Calculated properties

Q: What does GGA-PBEsol give for a phosphorus-on-carbon substitution (P_C) in Ti3TaC [No. 12] (1 in 6)?
A: The substitution energy is 0.3 eV.

Q: What does r²SCAN give for Ba3NiRu2Ir3As6 [No. 22]?
A: The formation energy is -0.8 eV/atom.

Q: What does HSE give for a chlorine-on-carbon substitution (Cl_C) in AgBC4N4 [No. 215] (3.57% Cl)?
A: The calculated widest gap near the Fermi level is 3.128 eV, the calculated gap between filled and empty levels is 3.128 eV, the net spin moment of the cell is 1 μB and the largest spin moment on one atom is 0.604 μB.

Q: What does PET-MAD-S 1.6 (machine-learned potential) give for a neutral iridium vacancy defect (Vac_Ir) in IrCuIn4 [No. 123] (24-atom cell, from the pure elements)?
A: The formation energy is 1.1 eV.